Computed values

* Ag3Ga3W2O12 in Ia-3d: r2SCAN+U net magnetic moment μ 0.00 Bohr magnetons per atom